DFT results

## PbZn4SeTe4 (space group R3m)
DFT (PBEsol) results
atomic volume: 29.5 A^3/atom

## ScAgCuIn (space group #216), biaxially strained by +2% in the (001) plane
DFT (r2SCAN) results
ρ_calc: 7.680 g/cm^3
average nearest-neighbor distance: 2.856 angstrom
shortest bond length from Sc to its first coordination sphere: 2.856 angstrom
longest Sc bond length in the first coordination shell: 2.856 angstrom
(001) out-of-plane strain: -2.740 %